Simulation summary

With G0W0@ωB97X-D3(BJ)//ωB97X-D3(BJ), we obtain for gaseous PMe2(OSiMe3) (name: dimethyl(trimethylsiloxy)phosphine) (remark: not checked against measurements) an electron binding energy of occupied level 15, numbered downward from the highest with degenerate levels taken together of 22.2 eV, an electron binding energy of occupied level 16, numbered downward from the highest with degenerate levels taken together of 22.9 eV, an electron binding energy of occupied level 17, numbered downward from the highest with degenerate levels taken together of 23.6 eV and an electron binding energy of occupied level 18, numbered downward from the highest with degenerate levels taken together of 30.4 eV.
Calculations on gaseous AsCl2(NEt2) (name: dichloro(diethylamino)arsine) with G0W0@ωB97X-D3(BJ)//ωB97X-D3(BJ) (remark: not checked against measurements) yield an electron binding energy of occupied level 15, numbered downward from the highest with degenerate levels taken together of 20.2 eV, an electron binding energy of occupied level 16, numbered downward from the highest with degenerate levels taken together of 21.4 eV, an electron binding energy of occupied level 17, numbered downward from the highest with degenerate levels taken together of 23.6 eV, an electron binding energy of occupied level 18, numbered downward from the highest with degenerate levels taken together of 24.4 eV, an electron binding energy of occupied level 19, numbered downward from the highest with degenerate levels taken together of 24.7 eV and an electron binding energy of occupied level 20, numbered downward from the highest with degenerate levels taken together of 25.6 eV.